{"compound": "O migration toward the Sc-terminated (010) face of ScSi from below", "system": "with c < a < b, 5.2 oxygen atoms per square nanometre adsorbed (3 per cell), the most weakly bound one diffusing from its most stable site between 2.15 and 4.3 Å deep to its most stable site up to 2.15 Å deep, the others staying on the surface", "method": "BEEF-vdW + harmonic transition-state theory on rescaled rev-vdW-DF2 geometries and vibrations", "remark": "not checked against measurements; metastable, as a structure with a displaced host atom lies lower; rough, as the saddle is mainly a motion of other atoms; the saddle leads to a state with a displaced host atom", "lg(k/s⁻¹) at 200 °C": 5.1, "lg(k/s⁻¹) at 300 °C": 6.5, "lg(k/s⁻¹) at 400 °C": 7.5}
{"compound": "amorphous Al2O3 on an amorphous InGaZn4O7 substrate", "system": "added N atom (bonded to 1 O at 1.31 Å, 1 Ga at 1.93 Å and 1 Zn at 1.97 Å; 0.6 Å into the amorphous InGaZn4O7 from the interface) at an O vacancy with added N (charge +2; spin moment 1 μB; 0.6 Å into the amorphous InGaZn4O7 from the interface) in a stack", "method": "HSE06", "remark": "one small model of the interface; includes a wider rearrangement of the stack", "ground-state intrinsic atomic orbital (IAO) charge on the nitrogen atom [e]": -0.43}
{"compound": "amorphous In-Ga-Zn oxide (In:Ga:Zn = 3:2:1)", "system": "O atom (neighbours Ga at 1.92 Å (which has 5 O), In at 2.09 Å (5 O), In at 2.16 Å (6 O), In at 2.47 Å (5 O); 3.69 Å from the defect) at an O vacancy (charge +2; the missing O was bonded to 2 In and 2 Ga; nearest metals In at 2.2 Å, Ga at 2.2 Å, Ga at 2.3 Å, In at 2.4 Å and In at 3.0 Å), 1 eV broadening, energy scale calibrated to ZnO's measured peak", "method": "r2SCAN with half a core hole", "remark": "not checked against measurements; a learned potential made the glass; includes a lasting rearrangement of the glass", "oxygen K-edge photoabsorption cross section at peak 1 of 3 [Mb]": 0.57, "oxygen K-edge photoabsorption cross section at peak 2 of 3 [Mb]": 1.25, "absolute height of the 3rd of 3 oxygen K-edge absorption peaks [Mb]": 0.44}
{"compound": "amorphous In-Ga oxide (In:Ga = 3:1)", "system": "O atom (bonded to 2 In and 1 Ga; 3.49 Å from the defect) at an O vacancy (charge +2; the missing O was bonded to 3 In; nearest metals In at 2.2 Å, In at 2.3 Å, In at 2.4 Å, Ga at 3.6 Å and Ga at 3.8 Å)", "method": "r2SCAN", "remark": "such values missed their lab check; a learned potential made the glass; includes a lasting rearrangement of the glass", "C_Q (e²qQ/h) of ¹⁷O [MHz]": 4.08, "quadrupolar asymmetry parameter ηQ": 0.32}
{"compound": "silver interstitial in amorphous TiO2", "system": "q = +1 e, Fermi level in mid-gap, arithmetic mean over the global-minimum sites of the cells", "method": "HSE06 on r2SCAN geometries", "remark": "not checked against measurements; a learned potential made the glass", "E_sol vs. isolated Ag atom [eV]": -2.57}
{"compound": "SiH2CH3 adsorbed on the Si-terminated CoSi2(111) surface pre-covered by 5.4 Co nm⁻²", "system": "1.12 nm² surface supercell", "method": "rev-vdW-DF2", "remark": "this method missed its lab check on clean surfaces", "E_form (ref. CH4(g), SiH4(g), H2(g)) [eV]": -2.07, "ΔΔE_ads vs. clean surface (positive = weaker binding) [eV]": -1.43}
{"compound": "polar orthorhombic (Pca21) ZrO2 with Sn on 6.25% of the cation sites", "system": "(111) film at -2% biaxial strain, one quasi-random Zr30Sn2O64 cell", "method": "r2SCAN+rVV10", "effective coordination number of tin": 6.7, "mean bond length of tin atoms [angstrom]": 2.111, "effective coordination number of zirconium": 6.8, "mean bond length of zirconium atoms [angstrom]": 2.133, "effective coordination number of oxygen": 3.4, "mean bond length of oxygen atoms [angstrom]": 2.130}
{"compound": "A-type La2O3", "system": "Hf on the La site neighboring an O-site vacancy, charge 0, spin 1/2, on the O site with 4 La at a mean 2.39 Å, about Cs symmetry, nucleus: La with 6 O at 2.34 to 2.76 Å, 3.86 Å from the atom with the most spin", "method": "r2SCAN on HSE06 geometries", "remark": "hardly checked against measurements for such a metal; this charge is never the stable one; the orbital term is left out, and may be large; the isotropic part lacks core polarization", "¹³⁹La isotropic hyperfine coupling constant [MHz]": 133, "anisotropic ¹³⁹La hyperfine coupling constant b (A∥ = a + 2b) [MHz]": 14.6}
{"compound": "AlN", "system": "Os on the Al site, net magnetization 1 μB (q = 0), 2 μB (q = -1)", "method": "DD-r2SCAN", "remark": "such values missed their lab check", "vertical luminescence energy for conduction-band electron capture, initial defect charge 0 [eV]": 1.61, "vertical excitation energy from the defect level to the CBM, initial charge state -1 [eV]": 3.04, "vertical PL energy, valence band hole captured by the defect at q = -1 [eV]": 3.60, "vertical photoionization energy for hole emission from charge state 0 [eV]": 5.04}
{"compound": "MoBr4* dissociation to MoBr3* + Br* on CO/Mo(110) with 10.7 CO species/nm²", "system": "1.12 nm² surface supercell", "method": "optB88-vdW//rev-vdW-DF2", "remark": "the same calculation in rev-vdW-DF2 missed its lab check on clean surfaces' barriers; it may split as it lands; a ligand has nearly left the adsorbed molecule", "forward activation barrier from the adsorbed reactant [eV]": 0.38}
{"compound": "m-HfO2 (-111) slab in vacuum (P21/c, 6 cation layers)", "system": "2 H2O per face per 44 Å² cell, with 2 Y substituting Hf and 1 O vacancy in the same cell, dopants in the central layers", "method": "r2SCAN on r2SCAN+rVV10 geometries", "remark": "not checked against measurements; sensitive to the arrangement of H", "absolute value of the change in the vacuum potential jump on dopant incorporation [eV]": 0.50}
{"compound": "α-Al2O3", "system": "Zr on the Al site neighboring Zr on the Al site, charge -1, spin 1/2, about Ci symmetry, nucleus: O with 2 Al at 1.74 to 1.83 Å and 2 Zr at 2.09 to 2.12 Å, 2.09 Å from the atom with the most spin, mean of 2 alike", "method": "r2SCAN on HSE06 geometries", "eQV_zz/h at the ¹⁷O nucleus [MHz]": -2.26, "N↑ − N↓ in the atom's Voronoi cell [electrons]": 0.047}
{"compound": "β-Si3N4(0001) (F: 6.0 nm⁻², NH: 6.0 nm⁻²)", "system": "etch step (*N)2SiF2 + HF(g) + HF(g) → (*N)SiF3 + *NH + HF(g) (HF breaking the Si-N back bond, with a second HF as the proton's relay; once the site has reacted with 1 HF; the site also has a dative bond to *NH2), 1.50 nm² supercell", "method": "rev-vdW-DF2//r2SCAN+rVV10", "remark": "not checked against measurements; other bonds change too", "E_rxn (non-interacting products minus non-interacting reactants) [eV]": -1.45, "ΔE on going from isolated reactants to isolated products at the preferred site among those tested [eV]": -1.49, "E(adsorbed products) − E(separated reactants) [eV]": -1.79, "desorption energy E_des of the volatile product [eV]": 0.33}
{"compound": "O vacancy with added N near the amorphous ZrO2/amorphous Al2O3 interface", "system": "0.1 angstroms inside the Al2O3 (amorphous) from interface 1", "method": "r2SCAN", "remark": "one site in one model; the defect moves or rebonds away from this site; includes a wider rearrangement of the stack; not checked against measurements", "binding energy with respect to atomic N (positive = exothermic binding) at EF = EC of amorphous ZrO2 [eV]": 8.47}
{"compound": "amorphous In-Zn oxide (In:Zn = 5:1)", "system": "In atom (neighbours O at 2.04, 2.06, 2.09 and 2.28 Å; nearest metal Zn at 3.19 Å; 1.94 Å from the defect) at an O vacancy with one H 2.3 Å away (charge 0; as H on metal; the missing O was bonded to 3 In; the metals nearest to the vacant site are In at 1.9 Å, In at 2.1 Å, In at 2.2 Å, In at 2.9 Å and In at 3.3 Å)", "method": "HSE06 on r2SCAN geometries", "remark": "a learned potential made the glass; it may ionize in a larger cell; this form is never the stable one in HSE06", "Ns↑ − Ns↓ in the atom's PAW sphere [electrons]": 0.046, "p-projected spin density integrated over the atomic PAW sphere [electrons]": 0.034, "d spin density integrated over the atom's PAW sphere [electrons]": 0.011}
{"compound": "hydroxylated (-111) surface of monoclinic HfO2 with 2.3 terminal and 2.3 bridging OH groups per nm²", "system": "adsorbed product of the step O-AlMeCl* + H2O → O-AlCl(OH)* + CH4 (earlier: AlMe2Cl monomer binds at O-H and loses Me as CH4), at a coverage of 0.76/nm²", "method": "r2SCAN on r2SCAN+rVV10 geometries", "remark": "the product may have lower forms", "change in the vacuum energy level from the adsorbate-free to the adsorbate-covered surface [eV]": 0.25}
{"compound": "2H-WSe2", "space_group": "No. 194", "system": "N on the Se site neighboring N on the Se site, 2H polytype, at the measured lattice, charge 0, Cs symmetry, atom: one of the defect's two N, with 3 W as neighbours", "method": "r2SCAN", "on-site force constant along the stiffest axis (all other atoms fixed) [eV/Å²]": 17.3, "second-largest eigenvalue of the single-atom Hessian (all other atoms frozen) [eV/Å²]": 16.6, "on-site force constant along the softest direction (all other atoms fixed) [eV/Å²]": 15.2}
{"compound": "polar orthorhombic (Pca21) Hf0.5Zr0.5O2 with N on 3.12% of the anion sites and compensating vacancies on 1.56% of the O sites", "system": "(001) film at 0% biaxial strain, one quasi-random Hf16Zr16O61N2 cell, uniform polarization reversal with oxygen crossing the cation planes, through Pbcm", "method": "PBEsol", "remark": "the same calculation in r2SCAN+rVV10 missed its lab check; real films switch at far lower fields", "intrinsic Ec from the steepest slope of the path (forward) [MV/cm]": 18.4, "intrinsic switching field from the maximum slope of the energy path, backward [MV/cm]": 17.7}
{"compound": "a-Ga-Zn-O (cation ratio Ga:Zn = 5:1)", "system": "Ga atom (with a share of the trapped electrons; neighbours O at 1.84, 1.89 and 1.92 Å; nearest metal Ga at 2.38 Å; 2.28 Å from the defect) at interstitial H (charge -1; as a hydroxyl; nearest metals Ga at 2.3 Å, Ga at 2.4 Å, Ga at 2.6 Å, Ga at 2.7 Å and Zn at 3.1 Å)", "method": "LAK on r2SCAN geometries", "remark": "such values missed their lab check; a learned potential made the glass; metals trap two of the electrons", "C_Q(⁷¹Ga) [MHz]": -30.0, "quadrupolar asymmetry parameter ηQ": 0.50}
{"compound": "glassy Ga2O3", "system": "O atom (neighbours Ga at 1.86 Å (which has 4 O), Ga at 1.87 Å (4 O), Ga at 1.92 Å (4 O); 2.36 Å from the defect) at an O vacancy (charge 0; the missing O was bonded to 3 Ga; nearest metals Ga at 1.6 Å, Ga at 1.8 Å, Ga at 2.1 Å, Ga at 3.1 Å and Ga at 3.3 Å), broadening of 1 eV, energy axis shifted so the ZnO peak matches experiment", "method": "r2SCAN with half a core hole", "remark": "not checked against measurements; a learned potential made the glass", "oxygen K-edge photoabsorption cross section at peak 1 of 6 [Mb]": 0.84, "oxygen K-edge photoabsorption cross section at peak 2 of 6 [Mb]": 0.75, "absolute height of the 3rd of 6 oxygen K-edge absorption peaks [Mb]": 1.07, "oxygen K-edge X-ray absorption cross section at peak 4 of 6 [Mb]": 0.90, "oxygen K-edge X-ray absorption cross section at peak 5 of 6 [Mb]": 0.66, "oxygen K-edge X-ray absorption cross section at peak 6 of 6 [Mb]": 0.65}
{"compound": "SiH3CH3 on the Ni/Si-terminated NiSi(111) surface at an initial Si adatom coverage of 2.6 nm⁻²", "system": "1.16 nm² surface supercell", "method": "rev-vdW-DF2", "Bader charge on the adsorbate (net) [e]": -0.03, "ΔΦ_ads [eV]": -0.09, "largest harmonic frequency of the adsorbed species [cm^-1]": 3022}
{"compound": "a-InGaZnO4 (low density, 5.53 g/cc)", "system": "O atom (neighbours Zn at 2.01 Å (which has 4 O), Zn at 2.10 Å (4 O), In at 2.13 Å (4 O), In at 2.28 Å (6 O); 2.85 Å from the defect) at an O vacancy (charge 0; the missing O was bonded to 1 In, 1 Ga and 2 Zn; nearest metals Ga at 1.6 Å, Zn at 1.8 Å, In at 2.2 Å, Zn at 2.6 Å and Ga at 3.5 Å)", "method": "r2SCAN with half a core hole", "remark": "such values missed their lab check; a learned potential made the glass", "O K-edge absorption onset shift relative to the same atom without the defect [eV]": -0.36, "shift of the intensity-weighted mean energy of the O K-edge absorption vs. the same atom with the defect absent [eV]": -0.19}
{"compound": "wurtzite-structure ZnO with 25% of its cation sites occupied by Ca", "system": "(0001) epitaxial film, +2% biaxial strain, alloy modeled by one Zn36Ca12O48 SQS, polarization reversal of 48 formula units along the lowest path found without constraints", "method": "r2SCAN", "remark": "not checked against measurements", "ferroelectric switching barrier [meV per formula unit]": 33.2}
{"compound": "Si(111) slab with every first-layer Si singly terminated by H", "system": "F atom (bonded to Ta; F-Ta 1.84 Å) of intact adsorbed TaF5, at a coverage of 0.87/nm²", "method": "r2SCAN ΔSCF on r2SCAN+rVV10 geometries", "remark": "its lab check passed, but had no case like this", "F 1s core-level binding energy (CLBE, from the surface's pre-adsorption vacuum level, aligned to one measured peak) [eV]": 691.61}
{"compound": "a Si vacancy near the interface of HfO2 on Si(001)", "system": "8.5 Å into the Si from interface 2, the lower (001) face of Si against HfO2, at a site bonded to 4 Si", "method": "HSE06", "remark": "one site in one model; this method missed its lab check", "29Si isotropic hyperfine interaction at the main spin-bearing atom, charge state +1 [MHz]": -267.7}
{"compound": "Al3Cu2", "space_group": "No. 164", "system": "freestanding (10-10) thin film (t = 0.43 nm), thickness 4 atomic layers, two Al-terminated surfaces, T = 300 K, I ∥ [1-210]", "method": "PBEsol on rescaled r2SCAN geometries", "remark": "not checked against measurements", "Sharvin conductance per width GSh/W at a Fermi-level offset of -0.2 eV [G₀/nm]": 6.91, "Sharvin conductance per width GSh/W at a Fermi-level offset of -0.1 eV [G₀/nm]": 6.87, "Sharvin conductance per width GSh/W at a Fermi-level offset of +0.1 eV [G₀/nm]": 6.43, "Sharvin conductance per width GSh/W at a Fermi-level offset of +0.2 eV [G₀/nm]": 5.51}
{"compound": "3C-SiC", "space_group": "F-43m", "system": "Al on C's site, charge +1, 2 unpaired electrons", "method": "r2SCAN + T-matrix", "remark": "not checked against measurements; the defect's scattering is probably a little low; a charged defect's resonance can depend on the cell's size; leaves out scattering by the defect's spin or reorientation; rough, as its electronic state depends on the k-points", "lowest resonant phonon-scattering frequency, sharp or broad, from the scattering phase shifts [THz]": 4.9}
{"compound": "Si2Cl6 on Si-precovered (8.9 nm⁻²), Si-terminated Mo3Si(110)", "system": "1.35 nm² surface supercell", "method": "optB88-vdW//rev-vdW-DF2", "remark": "the same calculation in rev-vdW-DF2 missed its lab check on clean surfaces; it binds differently on the clean surface", "ΔΔE_ads vs. clean surface (positive = weaker binding) [eV]": -0.04}
{"compound": "amorphous In-Ga-Zn-O (In:Ga:Zn = 4:1:1)", "system": "In atom (bonded to 5 O at 2.04 to 2.19 Å), pristine, quenched model 7", "method": "r2SCAN with semicore states", "remark": "such values missed their lab check, which had only other elements; a learned potential made the glass", "¹¹⁵In quadrupolar coupling constant C_Q [MHz]": 176}
{"compound": "HO2⁻-mediated oxidation of the Si-C linkage of Si(OSiH3)(OH)2-CH3 (cluster model of low-k OSG) in water", "system": "stepwise oxidation mechanism, 3 additional explicit waters, etchant concentration 1 mol/L", "method": "ωB97M-V/C-PCM//B3LYP-D4", "remark": "this method missed its lab check", "reactant-complex free energy at 25 °C, referenced to the free reactants [kJ mol⁻¹]": -15.7, "ΔG‡(TS1) vs. separated reactants (Si–O formation, 25 °C) [kJ mol⁻¹]": 29.7, "free energy of the adduct intermediate relative to the isolated reactants at 25 °C [kJ mol⁻¹]": 6.7, "Gibbs free energy of the product complex relative to the separated reactants at 25 °C [kJ mol⁻¹]": -341.3}
{"compound": "elementary step SiH(CH3)2* + * → Si(CH3)2* + H* on Pt(111)", "method": "harmonic transition-state theory on RPBE//rev-vdW-DF2", "remark": "no saddle was found on the path", "log10(kf/s⁻¹) at 200 °C": 13.0, "log10(kf/s⁻¹) at 300 °C": 13.1, "log10(kf/s⁻¹) at 400 °C": 13.1, "log10(k_rev/s⁻¹) at 300 °C, per site at unit coverages": 3.9}
{"compound": "HCOOH* → COOH* + H* on Ir(111) precovered with 7.8 Cl/nm²", "system": "1.03 nm² surface supercell", "method": "r2SCAN+rVV10//rev-vdW-DF2", "remark": "the same calculation in rev-vdW-DF2 missed its lab check on clean surfaces' barriers; the layer rearranges into a higher form than its reference, and a lower one may exist; the search may have missed a lower arrangement of the layer; it binds differently on the clean surface", "TS energy shift, covered minus clean surface, gas-referenced [eV]": 0.44}